Q: What does r2SCAN give for Al substituting for Ru at the coincidence interface of RuAl(110) with O-terminated α-quartz SiO2(0001) (substituting for Ru 2.4 Å from the interface plane, one antisite atom per 1.26 nm², matched at 10:6 surface cells, rotated by 0°, SiO2 strained by 1.1% and -1%) (remark: not checked against measurements; an idealized interface, with no sites tried inside the SiO2; the partner has distorted; the host has moments that may be an artifact; the interface was relaxed in a higher electronic state)?
A: The impurity segregation energy with respect to a substitutional lattice site in bulk RuAl (negative if bound) is -1.84 eV.

Q: What does r2SCAN give for phosphorus on Al sites in the RuAl(110) / N-terminated TiN(111) coincidence interface (substituting on the most open Al site, one solute atom per 1.64 nm², matched at 13:21 surface cells, rotated by 11.3°, TiN strained by 1.7% and -1.2%) (remark: not checked against measurements; an idealized interface, with no sites tried inside the TiN)?
A: The impurity segregation energy with respect to a substitutional lattice site in bulk RuAl (negative if bound) is 0.36 eV.